Within r2SCAN+U, Cu6CrO8 (Fm-3m) is found to have a mean Bader charge (Cu) of 1.12 e, a mean Bader charge (Cr) of 2.04 e and a mean Bader charge (O) of -1.09 e.

tetragonal SbCl4F (I-4) was studied in r2SCAN+rVV10, where its mean Bader charge (Sb) equals 2.59 e, its mean Bader charge (Cl) equals -0.46 e and its mean Bader charge (F) equals -0.76 e.

Within r²SCAN, orthorhombic Pd3HfMg2 (Cmmm) is found to have a mean Bader charge (Mg) of 1.58 e, a mean Bader charge (Hf) of 1.65 e and a mean Bader charge (Pd) of -1.61 e.

tetragonal ScGeO (P4/nmm) was studied in r²SCAN, where its mean Bader charge (Sc) equals 1.94 e, its mean Bader charge (Ge) equals -0.57 e and its mean Bader charge (O) equals -1.37 e.

Within r²SCAN, cubic Rh4YSr (F-43m) is found to have a mean Bader charge (Sr) of 1.24 e, a mean Bader charge (Y) of 1.70 e and a mean Bader charge (Rh) of -0.74 e.

Within r2SCAN+rVV10, triclinic InAuRb2Br6 (P1) is found to have a mean Bader charge (Rb) of 0.87 e, a mean Bader charge (Au) of 0.17 e, a mean Bader charge (In) of 1.49 e and a mean Bader charge (Br) of -0.57 e.

orthorhombic GaIrMn (Pnma) was studied in r²SCAN, where its mean Bader charge (Mn) equals 0.78 e, its mean Bader charge (Ir) equals -1.26 e and its mean Bader charge (Ga) equals 0.48 e.

Within r2SCAN+rVV10, Na2Pb3UTe6 (C2/m) is found to have a mean Bader charge (Na) of 0.85 e, a mean Bader charge (Pb) of 0.80 e, a mean Bader charge (U) of 1.77 e and a mean Bader charge (Te) of -0.98 e.